Crystal  Symmetry  System  Functional  Remark  Result
wurtzite gallium nitride  P6_3mc, No. 186  aluminum on the gallium site next to cadmium on the gallium site (Al_Ga–Cd_Ga), charge -1, atom: N with 1 Al at 1.84 Å, 2 Ga at 1.90 to 1.91 Å and 1 Cd at 2.19 Å, 1.8 Å from the defect  r2SCAN ΔSCF  such values missed their lab check  N 1s core-level binding energy shift from the defect-free crystal -1.14 eV; initial-state contribution to the N 1s core-level shift relative to the perfect crystal -1.23 eV; final-state contribution to the N 1s core-level shift relative to the perfect crystal 0.09 eV
MgZnO2 (Pmc21) with 12.5% of the Mg sites occupied by Ge (2.6×10²¹ cm⁻³)  -  ordered alloy, periodic array of neutral dopants, at the undoped r2SCAN lattice, site symmetry m  r²SCAN  not checked against measurements; the host is distorted throughout the cell  mean NN distance dNN of Ge 2.162 Å; shortest distance from Ge to an atom in its first coordination shell 1.928 Å; d_max(Ge–NN) 2.847 Å; displacement Δr of Ge relative to the host lattice site 0.07 Å; average distance from the original host atom to its nearest neighbors before substitution 1.964 Å